DFT results

[r²SCAN on r²SCAN+rVV10 geometries] slab model of the orthorhombic Pca21 HfO2 (100) surface (free-standing, 6 cation layers), polar axis along c, 1×2 supercell, clean surfaces, 2 Sc substituting for Hf in the outermost cation layer, 1 O vacancy, both per 51 Å² supercell (remark: the same calculation in r2SCAN+rVV10 missed its lab check; the doped film is only metastable with the dopants in the middle; includes a rearrangement of a face with the dopants in the middle): segregation energy from the film center, negative if favorable = -0.633 eV per Sc
[LDA on r²SCAN+rVV10 geometries] a free-standing (100) film of 6 cation layers cut from polar orthorhombic (Pca21) ZrO2, polar axis c, 1×2 cell, bare, doped with 2 Sc for Zr and 1 O vacancy per 51 Å² cell, dopants in the outermost cation layer (remark: the same calculation in r2SCAN+rVV10 missed its lab check; the doped film is only metastable; includes a rearrangement of a face with the dopants in the middle): segregation energy from the film center, negative if favorable = -0.654 eV per Sc